Simulation summary

Formula	Symmetry	System	Functional	Remark	Result
ruthenium aluminide (RuAl)	Pm3̄m	compressive loading in the [100] direction, uniaxial stress state	DFT-r2SCAN	not checked against measurements; approximate; only a few wavevectors were tested	critical true stress σc (phonon instability occurs first) 78.8 GPa; nominal compressive strain at the onset of instability 17.2 %
aluminum nitride (AlN)	P6₃mc	hexagonal wurtzite, compressive loading parallel to [21̄1̄0], cell otherwise free to deform	DFT-r2SCAN	not checked against measurements; approximate; only a few wavevectors were tested	ideal strength (true stress, limited by elastic instability) 72.8 GPa; nominal compressive strain at the onset of instability 14.0 %